Simulation summary

formula, system, theory, remark, transition level above valence band of amorphous InGaZn4O7 (+3/+2) [eV]
an O vacancy with added H near the interface of amorphous HfO2 on amorphous InGaZn4O7, 0.6 Å into the amorphous InGaZn4O7 from interface 1, hybrid DFT (HSE06), one site in one model; one charge is only metastable; the passivant doesn't stay bonded at the defect; a nearby site is lower; a lower state of another sort isn't counted; includes a wider rearrangement of the stack; its depth differs with its charge; this method missed its lab check, 4.93